Simulation summary

crystal, symmetry, method, result, measured
strontium gold chromium telluride (SrAuCrTe3), P2_1/m, r2SCAN+rVV10, states at the Fermi level 0.051 per eV per atom, -
K2PbMnI6, R-3, r2SCAN+U+rVV10 shifted to the HSE06 gap, refractive index at 589 nm (across c) 2.28; refractive index at 589 nm (along c) 2.25, -
Ba3LaNb3O12, R3m, r2SCAN shifted to the HSE06 gap, refractive index at 589 nm (across c) 2.27; refractive index at 589 nm (along c) 2.20, "Ba3LaNb3O12 (phase not stated): refractive index = 2.27 (at 589 nm, middle principal value)"
potassium cerium telluride (KCeTe4), P4/nbm, r2SCAN+rVV10, nearest neighbours (Te–Te) 2.79 Å; nearest neighbours (Ce–Te) 3.29 Å; nearest neighbours (K–Te) 3.62 Å, -
Ca-Mg-Cu compound Ca4Mg3Cu, P4/mmm, r2SCAN, permittivity at 633 nm (ε1) -6.6; permittivity at 633 nm (ε2) 7.4, -
La2Ag3Ga, Pmm2, r2SCAN, "electrons per atom (filled shells, Ga 4s) 1.3; band centre from the Fermi level (filled shells, Ga 4s) -6.21 eV; electrons per atom (filled shells, Ga 4p) 2.3; band centre from the Fermi level (filled shells, Ga 4p) -1.80 eV", -
Ta3W, R-3m, r2SCAN, reflectance (450 nm) 48 %; reflectance (550 nm) 48 %; reflectance (633 nm) 48 %; reflectance (650 nm) 48 %, -
rubidium zinc fluoride (Rb4ZnF6), R-3c, r2SCAN, energy above hull 17 meV/atom; cohesive energy 3.73 eV/atom; density 4.16 g/cm³, -